First-principles data

When BBB surface species on an WSi2(112) slab (tetragonal, Si-terminated) is calculated with rev-vdW-DF2, the d(B_ads–Si_surf), shortest is 1.94 Å, the d(B_ads–W_surf), shortest is 2.38 Å and the length of the longest B-B bond within the adsorbed species is 1.68 Å.
When BN surface species on an MoSi2(112) slab (tetragonal, Si-terminated) is calculated with rev-vdW-DF2, the d(B_ads–Si_surf), shortest is 2.06 Å, the d(B_ads–Mo_surf), shortest is 2.31 Å, the d(N_ads–Si_surf), shortest is 1.72 Å, the d(N_ads–Mo_surf), shortest is 2.32 Å and the d(B–N) in the adsorbate is 1.40 Å.
When B2* on Si-terminated TaSi2(10-12) is calculated with rev-vdW-DF2, the d(B_ads–Si_surf), shortest is 1.86 Å, the d(B_ads–Ta_surf), shortest is 2.33 Å and the boron–boron bond length in the adsorbate is 1.58 Å.
When atomic B adsorbed on Si-terminated C54-TiSi2(111) is calculated with rev-vdW-DF2 (remark: the surface itself rearranges), the d(B_ads–Si_surf), shortest is 1.95 Å and the d(B_ads–Ti_surf), shortest is 2.27 Å.